orthorhombic La5GeBi2 [Pnma]
functional: r2SCAN+rVV10
net magnetization: 0.00 Bohr magnetons per atom

orthorhombic SrAu [Pnma]
functional: DFT-r2SCAN
real part ε1 of the complex permittivity for 633 nm light: -7.0
imaginary part of the dielectric constant at a wavelength of 633 nm: 7.6

tetragonal C10H6Cl6N2Zn [P-4b2]
functional: r2SCAN+rVV10
B/G: 2.23
longitudinal sound velocity: 3.59 km s⁻¹
speed of sound (transverse waves): 1.90 km s⁻¹
average sound speed v_avg: 2.13 km s⁻¹
Debye temp.: 266 K
minimum lattice thermal conductivity: 0.73 W/(m K)

K4TlPu3O12 [I4/m]
functional: r2SCAN+U
atomic volume: 16.4 Å³ per atom

C22H13BrO3 [P-1]
functional: r2SCAN+rVV10 shifted to the HSE06 gap
calculated excess of the optical onset over the energy gap: 0.03 eV
threshold energy for direct absorption of 10 per micrometer: 2.62 eV
coefficient of direct absorption for 589 nm light: 0.00 per μm
ideal solar cell efficiency for a 0.5 μm thick absorber with direct absorption only: 12.6 %

trigonal ScZr2N3 [P-3m1]
functional: DFT-r2SCAN
heat of formation: -2.04 eV per atom

HfRhPtAu [I-4m2]
functional: DFT-r2SCAN
bulk modulus: 216 GPa

monoclinic Mn5Co [C2/m]
functional: DFT-r2SCAN
bulk modulus: 96 GPa

tetragonal DyLuCu2O2Se2 [P4mm]
functional: DFT-r2SCAN
me*: 0.25 m₀

orthorhombic BaCu2ZrSe4 [I222]
functional: DFT-r2SCAN
band gap Eg neglecting spin-orbit coupling (r2SCAN): 1.20 eV

Sb2Se2BrCl [P3m1]
functional: r2SCAN+rVV10 shifted to the HSE06 gap
refractive index in the long-wavelength limit: 3.07
high-frequency dielectric constant: 9.44
real refractive index (589 nm): 3.70
birefringence in the long-wavelength limit: 0.263
birefringence (λ = 589 nm): 0.638
threshold energy for direct absorption of 1 per micrometer: 1.47 eV

TaCoRuIr [Pmmm]
functional: DFT-r2SCAN
heat of formation: -0.37 eV per atom